Task: estimate the r2SCAN result for BaZr2N3 (Immm).
Answer: field gradient Vzz (Ba) 12.5 ×10²¹ V/m², field gradient's asymmetry (Ba) 0.39, quadrupole coupling size (Ba) 71.4 MHz, highest NQR line (Ba) 36.6 MHz, field gradient Vzz (Zr) 2.39 ×10²¹ V/m² and field gradient's asymmetry (Zr) 0.78

Q: What does r2SCAN+rVV10 give for C11H11BrO2S (P-1)?
A: The field gradient Vzz (S) is -1.20 ×10²¹ V/m², the field gradient's asymmetry (S) is 0.15, the quadrupole coupling size (S) is 2.01 MHz, the highest NQR line (S) is 1.01 MHz, the field gradient Vzz (Br) is 72.5 ×10²¹ V/m² and the field gradient's asymmetry (Br) is 0.12.

Q: What does r2SCAN+rVV10 give for rhombohedral Tl3U3NpS8 (R-3m, no. 166)?
A: The field gradient Vzz (Tl) is -5.35 ×10²¹ V/m² and the field gradient's asymmetry (Tl) is 0.27.

Q: What does r2SCAN+U give for SrMo(BO3)2 (R-3)?
A: The field gradient Vzz (Sr) is -5.32 ×10²¹ V/m², the field gradient's asymmetry (Sr) is 0.00, the quadrupole coupling size (Sr) is 39.2 MHz, the highest NQR line (Sr) is 6.54 MHz, the field gradient Vzz (Mo) is 17.2 ×10²¹ V/m² and the field gradient's asymmetry (Mo) is 0.00.